Task: estimate the r2SCAN ΔSCF on r2SCAN+rVV10 geometries result for an F atom (bonded to C, and to Hf of the surface) of intact adsorbed CHF3 on amorphous HfO2 with 6.7 F per nm² (coverage 0.84 per nm²) (remark: its lab check passed, but had no case like this; one small patch, and a learned potential made the glass; the surface is metastable, as it has a lower form).
Answer: core-level F 1s binding energy (from the vacuum level of the adsorbate-free surface, calibrated to one measured line) 694.27 eV

Task: estimate the r2SCAN ΔSCF on r2SCAN+rVV10 geometries result for an F atom (in F5W; bonded to W; F-W 1.83 Å; one of 3 alike) of the adsorbed product of the step WF6 → WF5* + F* on bare w-ZnO(10-10) (surface coverage 0.75 nm⁻²) (remark: its lab check passed, but had no case like this; the product may have lower forms; less sure, as electrons probably drifted into a level that the hole pulls down).
Answer: core-level F 1s binding energy (from the vacuum level of the adsorbate-free surface, calibrated to one measured line) 690.99 eV

Q: What does HSE06 ΔSCF on r2SCAN+rVV10 geometries give for a surface F atom (bonded to Si, and to Al of the adsorbate; level with the adsorbate-free surface's top heavy atom) beside intact adsorbed AlMe2(OiPr) on β-Si<sub>3</sub>N<sub>4</sub> (0001) covered by 6.0 F and 6.0 NH per square nanometre (surface coverage 0.67 nm⁻²) (remark: its lab check passed, but had no case like this; at best metastable, as a reacted form is lower)?
A: The core-level F 1s binding energy (from the vacuum level of the adsorbate-free surface, calibrated to one measured line) is 692.80 eV.